crystal  system  functional  remark  E_B(Cu 2p3/2) − E_B(substrate Cu 2p3/2) [eV]
clean (111)-oriented Cu2O surface  surface Cu atom (bonded to 2 H and O, and to Si of the adsorbate; 0.3 Å below the adsorbate-free surface's top heavy atom) beside reacted SiH3(NiPr2) (split into C6H16NSi (on Cu and O) and H (on Cu)), coverage 0.81 per nm²  HSE06 ΔSCF on r²SCAN+rVV10 geometries  its lab check passed, but had no case like this; another termination may be more stable; the surface is metastable, as it has a lower form; includes a rearrangement of the slab; other products may be lower; less sure for a transition metal in a compound  0.74